Computed values

We ran PET-OMat-S (machine-learned potential) on BiLi4Ag2Sb in P4/nmm (uniaxially strained by +1% along [100], zero transverse strain) and found that its energy relative to the unstrained cell is 0.389 meV/atom and its uniaxial stress, positive in tension is 0.650 GPa.
When Mg3Zn2O5 in Immm is calculated with GGA-PBE, the computed band gap is 2.49 eV.
We ran r²SCAN on Zn2MgSe3 in P3m1 and found that its mean electron mass is 0.15 electron masses.
We ran PET-MAD-S 1.6 (machine-learned potential) on MoVNbSi6 in P2 and found that its shear modulus (Hill average) is 148.7 GPa and its Young's modulus (Hill average) is 348.4 GPa.